| Compound | System | Method | Remark | Harmonic wavenumber [cm-1] |
|---|---|---|---|---|
| OH-terminated α-cristobalite SiO2(101) with 4.9 single Si-OH groups per nm² | band of the O-H stretch of OH bonded to Si (one mode per cell) at the reacting site after the step O-H* + RuCpEt(CO)2 → O-Ru(C5H5)(CO)2* + C2H6, A_cell = 1.6 nm² | rev-vdW-DF2 | such values missed their lab check in r2SCAN+rVV10; the product may have lower forms | 3655 |